Computed values

VASP (PBEsol, Makov-Payne) run on fourfold-coordinated N adjacent to Nb and Si in HfO2 at Δμ(O) = −3.35 eV finished: thermodynamic trap depth for the first electron = 0.570 eV, optical trap depth of the first electron = 1.25 eV, correlation energy (U) = 0.346 eV, BE = 0.926 eV